Within r2SCAN meta-GGA, Ni migration by the interstitial mechanism in TiSi (Pnma) (axes b < c < a) is found to have a Bader atomic charge of nickel in the transition-state configuration of -1.13 e, a transition-state nickel magnetic moment of 0 μB, a relaxation volume at the saddle point of 16.0 Å^3, a shortest Ni-Ti interatomic distance at the saddle point of 2.07 angstrom and a shortest Ni-Si interatomic distance at the saddle point of 2.15 angstrom.
an additional nickel atom in the amorphous Nb$_2$O$_5$ matrix (charge +2, mean over cells) was studied in r2SCAN meta-GGA (remark: a learned potential made the glass), where its Q$_{Bader}$(Ni) at the saddle point of the migration path equals 1.31 e, its net spin moment at the transition state of migration equals 2 μB, its minimum Ni–neighbour separation at the saddle point of the migration path equals 1.95 angstrom and its strain energy of the amorphous host at the migration saddle point equals 2.28 eV.